| compound | space group | theory | result |
|---|---|---|---|
| Ca2Au3ZnGa4 | P-4m2, tetragonal | DFT (r2SCAN) | unscreened free-carrier plasma energy ħω_p 6.07 eV; lowest principal unscreened plasma frequency 5.46 eV; energy of the lowest-lying plasmon 11.89 eV; −ε′/ε″ (633 nm) 0.40; total solar absorptance of an opaque surface 30 %; luminous transmittance T_lum for a 10 nm thin film 27 % |
| Sr2TmMoO6 | C2/m | r²SCAN+U | enthalpy of formation -3.1 eV per atom |
| K2PuF6 | Immm, orthorhombic | DFT (r2SCAN) | hull distance 0.0 meV atom⁻¹; crystal binding energy relative to isolated atoms 4.74 eV per atom; crystallographic density Dx 4.79 g/cm3; formation energy E_f calculated with spin–orbit coupling (SOC) -3.607 eV per atom |
| Na(H3PO4)(H2PO4) | P21/c, monoclinic | hybrid DFT (HSE06) | calculated band-gap energy 7.6 eV |
| La2Ir4SbAs3 | P-4m2, tetragonal | DFT (r2SCAN) | interband imaginary permittivity ε″ at 0.5 eV 42; interband imaginary permittivity ε″ at 0.75 eV 22; interband imaginary permittivity ε″ at 1 eV 21; interband imaginary permittivity ε″ at 1.25 eV 20; interband imaginary permittivity ε″ at 1.5 eV 18; interband imaginary permittivity ε″ at 2 eV 17 |
| Li3AlBi2 | Ibam, orthorhombic | DFT (r2SCAN) | electron effective mass me* along the b direction 0.28 m_e; electron effective mass along a 0.37 m_e; electron effective mass along the c axis 0.54 m_e |
| Ca6MgZn | I4/mmm, tetragonal | DFT (r2SCAN) | DOS(EF) 0.94 per eV per atom |
| In2SnBr6 | R3, rhombohedral | r²SCAN+rVV10 | electron effective mass 0.76 m_e |